Calculated properties

IrRu$_2$ (space group #8) by r2SCAN meta-GGA -> electronic density of states at the Fermi level N(E$_F$) 0.79 per eV per atom